Calculated properties

When CdZnTe<sub>2</sub> (space group R3m) is calculated with PW91, the calculated direct gap E<sub>g</sub>,dir is 0.602 eV.

When AlB<sub>5</sub>N<sub>6</sub> (space group Amm2) (under 2 GPa) is calculated with rev-vdW-DF2, the lattice parameter a is 6.138 Å, the b lattice parameter is 2.589 Å, the c-axis length is 13.75 Å, the crystal density is 2.509 g/cm³, the average distance from each atom to its closest neighbor is 1.474 Å and the d<sub>min</sub>(B–first shell) is 1.376 Å.

We ran PBEsol on Li<sub>2</sub>SnWS<sub>6</sub> (space group R3) and found that its atomic volume is 21.1 Å3/atom.

When In2Ga3Sb5 (space group I-4m2) is calculated with PBEsol, the calculated bandgap is 0.00 eV. In the lab, Ga0.6In0.4Sb (alloy, F-43m) shows a band gap of 0.4 eV (polycrystal, 300 K, electrical and optical).